compound, symmetry, system, functional, result
TlBaH, #63, -, DFT (r2SCAN), V/N 28.5 A^3/atom
AlMgLi4, #71, -, DFT (r2SCAN), ΔEf -0.08 eV atom⁻¹
B2 CdHo, -, -, "PBEsol, fully quasi-harmonic", fully quasi-harmonic average linear thermal expansivity at 300 K using the PBEsol functional 12.2 ppm/°C
niobium pentachloride, #12, "temperature: 300, bands: hse06, doping: 19", "Boltzmann transport at a constant relaxation time (r2SCAN's bands fitted to HSE06's, with spin-orbit coupling)", "thermopower at 300 K for 10¹⁹ cm⁻³ hole doping within the constant scattering time approximation 504 μV K⁻¹; m*_cond (10¹⁹ holes/cm³, 300 K) 3.81 m_e; p-type complexity factor Nv*K* at 300 K and p = 10¹⁹ cm⁻³ 1.5; maximum p-type power factor at 300 K (τ = 10 fs) 10.1 μW/(cm K²); maximum p-type power factor along the best axis at 300 K (τ = 10 fs) 16.3 μW/(cm K²); p-type power factor anisotropy at 300 K (best-axis peak over worst-axis value at the same doping) 19.8"
Mg2InSbO6, R3, -, "r2SCAN, with polar phonons by Feynman's polaron", phonon-renormalised electron mass (Fröhlich polaron) 0.429 m_e
manganese tetrafluoride, #212, -, r2SCAN+U, shear modulus G 14 GPa; Young's modulus 33 GPa
WTcSb, F-43m, -, DFT (r2SCAN), density 11.68 g/cm³; atomisation energy per atom 5.43 eV atom⁻¹; electronic density of states at the Fermi level N(EF) 0.116 per eV per atom
PbSCNCl, #2, start: r²SCAN, GW (G0W0 from r2SCAN), theoretical electronic band gap 4.40 eV
BePb2TeO6, #225, -, DFT (r2SCAN), net spin moment 0.00 Bohr magnetons per atom
BeCo2P, #123, -, "a learned potential, which relaxed it where DFT didn't", MLFF-relaxed volume 9.60 A^3/atom; formation energy of the structure optimised solely with a machine-learnt potential -0.280 eV atom⁻¹; energy above hull after MLIP-only relaxation 231 meV per atom
Y5AlGe2, Ama2, -, DFT (r2SCAN), current spin polarisation (positive for majority spin) 0.0 %; min. plasma freq. over all directions 0.92 eV; ωp (maximum over directions) 1.08 eV; ρ0λ 76.7 10⁻¹⁶ Ω m²; ρ0λ along the optimal transport axis 74.4 10⁻¹⁶ Ω m²; ρλ along the worst axis 79.2 10⁻¹⁶ Ω m²
AgRb3O, #221, -, DFT (r2SCAN), density 3.63 g/cm³; ΔE vs. competing phases 74 meV per atom; atomisation energy per atom 2.17 eV atom⁻¹